First-principles data

| Formula | Space group | Theory | Remark | E_form [eV atom⁻¹] |
|---|---|---|---|---|
| Ga2In2P3As | I-4m2 | PET-OMAD-S (machine-learned potential) | - | -0.25 |
| CuGa2Te4 | Aem2 | TM | doubtful: it includes the strain energy of another functional's geometry | -0.18 |